Calculated properties

PBEsol predicts that F_i^0 in HfZrGe2O8 [C2] (24-atom cell, chemical potentials of the pure elements) (remark: doubtful: it relaxed to a cell whose proportions differ from the given one's by over 8%) has an E_form of 1.51 eV. PBEsol+D3 predicts that B_As^0 (site 2 of 3) in GaB3As3Sb [Pmm2] (32-atom cell, chemical potentials of the pure elements) (remark: doubtful: it includes the strain energy of another functional's geometry) has an E_form of 0.97 eV. PET-MAD-S 1.6 (machine-learned potential) gives Te_Zr^0 in WC-type ZrTe (Te-rich limit, 36-atom supercell) an E_form of 1.74 eV. PBEsol predicts that V_Cl^0 in cesium sodium aluminum chloride (Cs2NaAlCl6) [Fm-3m] (30-atom cell, chemical potentials of the pure elements) has an E_form of 3.99 eV. PBEsol+D3(BJ) predicts that V_As^0 (site 2 of 3) in In4Al2As3Sb3 [P1] (24-atom cell, chemical potentials of the pure elements) (remark: doubtful: it includes the strain energy of another functional's geometry) has an E_form of 2.82 eV. MACE-MPA-0 (machine-learned potential) gives a neutral C vacancy in Ti2NbCN2 [P3m1] (24-atom cell, from the pure elements) an E_form of 0.96 eV. vdW-DF predicts that V_In^0 (site 3 of 4) in indium gallium arsenide (In2GaAs3) [Cm] (36-atom cell, chemical potentials of the pure elements) (remark: doubtful: it includes the strain energy of another functional's geometry) has an E_form of 2.21 eV. PBE gives Ag_i^0 in tetragonal AgGaS2 (32-atom cell, chemical potentials of the pure elements) an E_form of 2.31 eV. optB88-vdW gives Li_i^0 in tantalum titanium tin selenide (TaTi2SnSe8) [P2/m] (24-atom cell, chemical potentials of the pure elements) (remark: doubtful: it includes the strain energy of another functional's geometry) an E_form of -1.64 eV. SevenNet-l3i5+D3(BJ) (machine-learned potential) predicts that V_Nb^0 in tantalum niobium nitride (TaNb2N3) [R32] (biaxially strained by -1% in the (0001) plane, supercell of 24 atoms, pure-element chemical potentials) has an E_form of 3.83 eV. PET-MAD-S 1.6 (machine-learned potential) gives V_Zn^0 (14-fold site) in Sc-Zn compound ScZn12 [C2/m] (Zn-rich limit, 26-atom supercell) an E_form of 0.73 eV. SevenNet-l3i5 (machine-learned potential) gives V_Mg^0 (4-fold site) in magnesium phosphide (Mg3P2) [P-3m1] (Mg-rich limit, 30-atom supercell) an E_form of 1.53 eV. PBE predicts that V_Ge^0 (site 3 of 3) in ZrGe3O8 [Pmmm] (36-atom cell, chemical potentials of the pure elements) (remark: doubtful: it includes the strain energy of another functional's geometry) has an E_form of 10.13 eV. PBEsol gives a neutral S vacancy in SnGeSSe [R3m] (28-atom cell, from the pure elements) an E_form of 2.09 eV. PBE predicts that V_Al^0 in Zr2AlN MAX phase (32-atom cell, chemical potentials of the pure elements) has an E_form of 2.94 eV. r2SCAN+D3(BJ) gives C_i^0 in trigonal Te (27-atom cell, chemical potentials of the pure elements) (remark: doubtful) an E_form of 4.13 eV.